Computed values

crystal  space group  system  experiment  theory  remark  calculated energy band gap [eV]
C2N2  Pbca  -  -  r2SCAN+D4  -  5.16
CuAgCa2S2F2  P-4m2  -  -  B1WC  -  2.41
ordered Mg0.25Cd0.75S0.5Se0.5  R3m  (0001) biaxial strain, ε = +2%  -  DFT-HSE06  -  1.07
cubic AlK3F6  -  input symmetry Immm  -  evGW0@r2SCAN  doubtful: differences from other cells or methods may come from unequal k-meshes, smearings or other settings  11.10
Ga3Sb2  R-3m  -  -  DFT-r2SCAN  -  0.00
TiN  F-43m  -  TiN (phase not stated): band gap 0 eV (metallic, no gap)  WC  -  0.00
BiLaO4  C2/c  uniaxial [010] strain of +1%, laterally clamped  -  DFT-HSE06  -  2.63
LuY4Sb5  I4/m  -  -  DFT-HSE06  -  0.00